DFT results

At the HSE06 level, O3-NiO2 shows a theoretical E_g^dir of 2.89 eV and a theoretical E_g^SOC of 2.57 eV.

According to HSE06, Br7SeTi3 in #143 has a theoretical E_g^dir of 2.37 eV.

At the HSE06 level, Bi2HgK2Rb2 in #166 shows a theoretical E_g^dir of 1.03 eV, a theoretical E_g^SOC of 0.54 eV and a theoretical smallest direct gap including spin–orbit coupling (SOC) of 0.56 eV.

At the HSE06 level, FeNa2O8RaV2 in #12 shows a theoretical E_g^dir of 2.32 eV and a theoretical E_g^SOC of 2.20 eV.